formula; space group; case; method; remark; result
beta-Ga2O3; C2/m; Cl on O's site next to Zn on Ga's site, in its lowest form at each charge; HSEsol; "the supercell may bias an open shell's anisotropy; not checked against measurements"; "strain derivative of the defect formation energy, dE_f/dε, for biaxial tension in the (001) plane, q = +1, EF at the VBM -233 meV/%; dE_f/dε (uniaxial stress ∥ [100], tensile ε > 0, q = +1, EF = E_VBM) -67 meV/%"
o-hafnium oxide; No. 29; complex of Sc substituting for Hf and C substituting for O (Sc_Hf–C_O), ground-state configuration in each charge state; HSE06; "the supercell may bias an open shell's anisotropy; not checked against measurements"; "strain derivative of the defect formation energy, dE_f/dε, for biaxial tension in the (001) plane, q = +2, EF at the VBM -109 meV/%; dE_f/dε (uniaxial stress ∥ [100], tensile ε > 0, q = +2, EF = E_VBM) -22 meV/%"